An Al atom (bonded to 3 Cl, and to O of the surface) of intact adsorbed AlCl3 on AlN(10-10), with one OH on each top Al and one H on each top N (coverage 1.08 per nm²) was studied in HSE06 ΔSCF on r2SCAN+rVV10 geometries (remark: its lab check passed, but had no case like this; the surface is metastable, as it has a lower form; its calibration, in a metal, may not carry over; a bond of the surface opens), where its Al 2p3/2 binding energy (referenced to the vacuum level of the adsorbate-free surface, calibrated to one measured line) equals 78.95 eV.